Ge_DB (three Ge neighbors) in the vicinity of the interface between N-containing GeO2 and Ge(001), z = 0.9 Å into Ge, with z = 0 at interface 2 by HSE06 (remark: one site in one model; this method failed its lab check on Si and SiC) => thermodynamic transition level ε(0/-1) relative to the Ge valence band maximum 0.06 eV
a Ge dangling bond (backed by two Ge and one O) near the interface of Al2O3 on Ge(001), 0.8 Å into the Ge from interface 1, the upper (001) face of Ge against Al2O3 by HSE06 (remark: one site in one model; one charge is only metastable; this method failed its lab check on Si and SiC) => thermodynamic transition level ε(+1/0) relative to the Ge valence band maximum -0.36 eV, (+1/0) charge transition level below the CBM of Ge 1.02 eV, (+1/0) charge transition level above the VBM of amorphous Al2O3 1.92 eV, E_c − E(+1/0), amorphous Al2O3 3.52 eV